fcc Al, substitutional Cd atom, sublattice concentration 1/27
functional: r2SCAN meta-GGA
remark: doubtful
substitution energy: 0.7 eV

ordered Ga0.2Al0.8As [R3m], substitutional Ge impurity at the As site (site 2 of 5), sublattice concentration 1/15
functional: r2SCAN meta-GGA
remark: doubtful: it includes the strain energy of another functional's geometry
substitution energy: 2.2 eV

Mg3Sb2 [P-3m1], substitutional Li impurity at the Mg site (7-fold site), sublattice concentration 1/27
functional: DFT (PBEsol)
substitution energy: 0.0 eV

In3PAs2 [P3m1], substitutional C impurity at the P site, sublattice concentration 1/4
functional: PBE+D3(BJ)
remark: doubtful: it includes the strain energy of another functional's geometry
substitution energy: 3.2 eV

Sb4S3Te3 [P1], Bi substituting for Te (site 3 of 3), 1 in 9
functional: optB88-vdW
remark: doubtful: it includes the strain energy of another functional's geometry
substitution energy: 0.6 eV

FeNbSe4 [P-6m2], Ni substituting for Fe, 1 in 4
functional: SevenNet-l3i5 (machine-learned potential)
remark: doubtful: it includes the strain energy of another functional's geometry
substitution energy: 0.2 eV

YGaN2 [P-4m2], Ca substituting for Y, 1 in 8
functional: DFT (PBEsol)
substitution energy: 2.5 eV

MoN [P6_3/mmc], substitutional C impurity at the N site, sublattice concentration 1/16
functional: PET-OMat-S (machine-learned potential)
substitution energy: 0.4 eV

ZnAl2 [P-3m1], substitutional Cd impurity at the Al site (next to 12 Al), sublattice concentration 1/16
functional: PET-OMat-S (machine-learned potential)
substitution energy: 0.6 eV

Al6PAs3Sb2 [P1], Sn substituting for As (site 3 of 3), 1 in 6
functional: r2SCAN meta-GGA
remark: doubtful: it includes the strain energy of another functional's geometry
substitution energy: 2.4 eV

ordered BiSbSe0.5Te2.5, substitutional Sn impurity at the Sb site in a sheet, sublattice concentration 1/4
functional: MACE-MPA-0 (machine-learned potential)
substitution energy: -0.2 eV

Ti2CO2 [I-4m2], substitutional N impurity at the C site, sublattice concentration 1/5
functional: PET-OMat-S+D3(BJ) (machine-learned potential)
substitution energy: -2.7 eV

TiSnSSe3, substitutional Cl impurity at the S site in a sheet, sublattice concentration 1/6
functional: DFT (PBE)
substitution energy: -1.3 eV

Si3C [P-4m2], Ga substituting for Si (next to 2 C), under +1.2% of biaxial strain in the (001) plane, 1 in 24
functional: DFT (PBEsol)
substitution energy: 0.3 eV

Ta2TiMoC2 [P3m1], Mn substituting for Ti, 1 in 4
functional: SevenNet-0 (machine-learned potential)
substitution energy: 1.7 eV

ordered Sn0.25Si0.75O2 [C2/m], substitutional Ge impurity at the Si site (site 1 of 2), sublattice concentration 1/9
functional: DFT (PBE)
remark: doubtful
substitution energy: 3.0 eV

TiMoS2Te2 [P3m1], substitutional P impurity at the S site (next to 3 Mo), sublattice concentration 1/8
functional: rev-vdW-DF2
substitution energy: 1.3 eV

ordered Zn2Sn0.5Si0.5O4 [F-43m], substitutional N impurity at the O site (1-fold site), sublattice concentration 1/32
functional: r²SCAN+rVV10
remark: doubtful: it includes the strain energy of another functional's geometry
substitution energy: 4.8 eV

ordered HfS0.5Se0.5Te [P3m1], substitutional I impurity at the S site, sublattice concentration 1/4
functional: LAK
remark: doubtful: it includes the strain energy of another functional's geometry
substitution energy: 0.8 eV

SnGe2O6 [C2/c], substitutional vanadium impurity at the Sn site, sublattice concentration 1/4
functional: r²SCAN+D3(BJ)
remark: doubtful: it includes the strain energy of another functional's geometry
substitution energy: -1.9 eV

ordered Si0.875Ge0.125 [Cm], substitutional As impurity at the Ge site, sublattice concentration 1/4
functional: r2SCAN meta-GGA
remark: doubtful: it includes the strain energy of another functional's geometry
substitution energy: 0.4 eV

Nb2Cd3P4 [P-43m], substitutional Al impurity at the Cd site, sublattice concentration 1/12
functional: PET-MAD-S 1.6 (machine-learned potential)
substitution energy: -0.8 eV

ZnHgSSe [Pmm2], In substituting for Hg, 1 in 8
functional: r2SCAN meta-GGA
substitution energy: -0.3 eV

V3Co [Pm-3n], Ni substituting for Co, 1 in 8
functional: PET-OMat-S (machine-learned potential)
substitution energy: 0.1 eV

ScCd3 [P6_3/mmc], substitutional Ta impurity at the Sc site, sublattice concentration 1/6
functional: DFT (PBE)
substitution energy: 2.4 eV

Mg3Au [P6_3/mmc], substitutional Hg impurity at the Au site, sublattice concentration 1/8
functional: PET-OMAD-S (machine-learned potential)
substitution energy: 0.8 eV

SrAlSnH [P3m1], substitutional Si impurity at the Sn site, sublattice concentration 1/9
functional: TPSS
remark: doubtful: it includes the strain energy of another functional's geometry
substitution energy: 0.1 eV

beta-Ti3Au, substitutional Ag impurity at the Au site, sublattice concentration 1/8
functional: LAK
remark: doubtful: it includes the strain energy of another functional's geometry
substitution energy: 1.8 eV

ordered Sn0.5Si0.5O2 [Cmmm], substitutional Ag impurity at the Si site, sublattice concentration 1/4
functional: DFT (PBEsol)
substitution energy: 8.9 eV

Zr2NbMoN4 [Pmm2], substitutional Pb impurity at the Nb site, sublattice concentration 1/4
functional: DFT-LDA
substitution energy: 4.4 eV

ordered Ga0.5Al0.5As0.5Sb0.5 [Pmm2], substitutional Te impurity at the Sb site, -3% (001) epitaxial strain ({001} in tetragonal indexing), dopant fraction 1/8
functional: r2SCAN meta-GGA
remark: doubtful: it includes the strain energy of another functional's geometry
substitution energy: 0.3 eV

ordered Ba1.5Sr1.5P2O8 [C2/m], substitutional N impurity at the O site (site 1 of 6), sublattice concentration 1/16
functional: DFT-LDA
remark: doubtful: it includes the strain energy of another functional's geometry
substitution energy: 5.2 eV